Computed values

When Pb₃Sn₂MgS₆ (space group No. 12) is calculated with PBEsol, the ρ is 6.268 g/cm³, the mean NN distance is 2.771 Å, the cell parameter a is 17.75 Å, the b-axis lattice constant is 4.057 Å, the unit cell dimension c is 8.165 Å and the angle β between the conventional lattice vectors a and c is 104.1 deg.
When NbWMo4 (space group Cmmm) is calculated with HSE06, the Debye characteristic temperature from elastic data is 450.1 K.